DFT results

According to r²SCAN, BaSi2O2N2 (Cmc2_1, no. 36) has a band gap pressure coefficient of 16.3 meV/GPa, a calculated band-gap deformation potential dE_g/d ln V of -1.67 eV, a calculated volume deformation potential of the minimum direct band gap of -2.22 eV and a bulk modulus under hydrostatic loading of 102 GPa.

At the r2SCAN+rVV10 level, SiAs (silicon arsenide) (Cmc2_1, no. 36) shows a band gap pressure coefficient of -163 meV/GPa, a calculated band-gap deformation potential dE_g/d ln V of 3.95 eV, a calculated volume deformation potential of the minimum direct band gap of 2.69 eV and a bulk modulus under hydrostatic loading of 24.2 GPa.